Within PBEsol, Ag3RhLa4 (space group Pmm2, no. 25) is found to have a ΔHf of -0.34 eV per atom.
Within LDA, C12H4I4O2S4 (space group P-1, no. 2) is found to have a ΔHf of 0.02 eV per atom.
ZnFe3 (space group R-3m, no. 166) was studied in PBEsol, where its ΔHf equals 0.09 eV per atom.
Within r2SCAN, AlCo2Mn2Ti2Ge (space group P-4m2, no. 115) (remark: doubtful) is found to have a ΔHf of -0.33 eV per atom.
Within LDA, Ru2V2Ti2TaZr (space group P-4m2, no. 115) (remark: doubtful: it includes the strain energy of another functional's geometry) is found to have a ΔHf of -0.23 eV per atom.
YB2C (space group Pmma, no. 51) was studied in PBEsol, where its ΔHf equals -0.50 eV per atom.
Within RPA@r2SCAN, MoNi3 (space group Pmmn) is found to have a ΔHf of -0.06 eV per atom.
PtGe7SeTe7 (space group Cm) was studied in PET-OMat-S (machine-learned potential), where its ΔHf equals -0.10 eV per atom.